Calculated properties

HISS+SOC gives Li₂PbI₄ (C2/m) a calculated lowest direct bandgap of 3.049 eV.

MGGAC predicts that L12 TiPt₃ ([111] axis strained uniaxially by -2%) has a D(E) averaged from about 0.2 eV below to about 0.2 eV above EF of 0.338 states/eV per atom and an average electron speed at the Fermi level of 2.796 10⁵ m/s.

SCAN+rVV10 gives RbKNaSb (F4̄3m) a formation energy of -0.50 eV atom⁻¹.

LDA+U gives ilmenite-type ZnTiO3 (R-3) (-1.2% biaxial strain in the (0001) plane) an average volume per atom of 10.0 A^3/atom.

SevenNet-0 (machine-learned potential) gives zinc-blende aluminum phosphide ((110) plane strained biaxially by +0.5%) an average volume per atom of 21.0 A^3/atom.

rVV10 predicts that Zr₃Se₄Te₂ (P3m1) (remark: without LO-TO splitting) has a highest Γ-point phonon frequency of 236 1/cm.

AM05 predicts that LaHf₂Cd₃In₆ (C2/m) (remark: doubtful: it includes the strain energy of another functional's geometry) has a formation energy of -0.23 eV atom⁻¹.

BEEF-vdW predicts that CdHg2S2Se (R3m) has a Voigt–Reuss–Hill shear modulus of 12.97 GPa, an aggregate Young's modulus Y (VRH) of 35.36 GPa, an elastic constant C11 of 62.16 GPa, an elastic constant C12 of 36.48 GPa, an elastic constant C13 of 29.67 GPa and an elastic constant C33 of 71.44 GPa.

r²SCAN+D3(BJ)-ATM gives B₃AlP₃As (Pmm2) a formation energy of -0.29 eV atom⁻¹.

r2SCAN meta-GGA gives ZnN (F4̄3m) a D(E) averaged from about 0.4 eV below to about 0.4 eV above EF of 0.704 states/eV per atom.

SevenNet-0 (machine-learned potential) predicts that FeAlGa (Fdd2) has a shear sound speed (polycrystalline) of 2.285 km/s and a Debye characteristic temperature from elastic data of 326.4 K.

r2SCAN meta-GGA predicts that delafossite ScCuO₂ (R3̄m) ([0001] axis strained uniaxially by -2.4%) has a lowest optical phonon frequency at Γ (imaginary shown as negative) of 134.4 1/cm, a mean κ_lat (T = 300 K) of 21.53 W/mK, a phonon thermal conductivity κph in the plane normal to c at 300 K of 20.13 W/mK and an average κL at 300 K (isotopically pure) of 21.95 W/mK.

HSE06 hybrid DFT predicts that BaSr₂Bi₂ (P3̄m1) (remark: doubtful: two programs disagree under PBEsol) has an average volume per atom of 44.7 A^3/atom.

DFT (PBEsol) gives CaCu₂Si₂N (I4/mmm) a D(E) averaged from about 0.2 eV below to about 0.2 eV above EF of 0.267 states/eV per atom, a Voigt–Reuss–Hill shear modulus of 47.86 GPa, an aggregate Young's modulus Y (VRH) of 126.2 GPa, an elastic constant C11 of 146.3 GPa, an elastic constant C12 of 74.75 GPa and an elastic constant C13 of 94.25 GPa.

DFT (PBEsol) gives SrLuCo4Ge4 (Cmmm) an average volume per atom of 15.7 A^3/atom.

PBEsol+DMFT predicts that copper(I) tetracyanoborate (P4̄3m) has a max. long-lived d moment (PM state) of 0.006 Bohr magnetons and a maximum instantaneous local moment of a d shell of 0.348 Bohr magnetons.

DFT (PBEsol) gives Ba₄Li₃AgP₄ (Imm2) a directionally averaged hole effective mass (harmonic mean) of 0.310 m_e, a Voigt–Reuss–Hill shear modulus of 32.21 GPa, an aggregate Young's modulus Y (VRH) of 78.48 GPa, a maximum phonon frequency at Γ (simulation cell) of 377.4 1/cm, a formation energy referenced to the P63/mmc phases of BaAgP and BaLiP of -0.002 meV atom⁻¹ and a Poisson's ratio (Voigt–Reuss–Hill average) of 0.218.

MACE-MPA-0 (machine-learned potential) predicts that Pb4S3Te (Cmmm) has a maximum phonon frequency at Γ (simulation cell) of 183.4 1/cm.

OFR2 predicts that PtAuIn₂ (P3̄m1) has an average volume per atom of 21.0 A^3/atom.

HSE06 hybrid DFT gives La₃Cd₂Sn₂ (Immm) a D(E) averaged from about 0.4 eV below to about 0.4 eV above EF of 0.677 states/eV per atom and a maximum phonon frequency at Γ (simulation cell) of 181.7 1/cm.

LMBJ gives Ca₄SSe₃ (Cmmm) ((001) plane strained biaxially by -3.6%) a calculated lowest direct bandgap of 2.708 eV.

DFT (PBEsol) predicts that Ba₂LaNbO₆ (C2/m) ([100] axis strained uniaxially by -2%) (remark: without LO-TO splitting) has a highest Γ-point phonon frequency of 756 1/cm.

DFT (PBEsol) predicts that ZrVB4 (Immm) has a bulk modulus K of 263 GPa.

SCAN0 predicts that CsHS (I4/m) has a calculated lowest direct bandgap of 5.530 eV.